[r2SCAN+rVV10] glassy zirconium hafnium oxide (Hf/(Zr+Hf) = 0.14) (remark: a learned potential made the glass): ion-clamped dielectric constant = 4.74, static dielectric constant = 23.3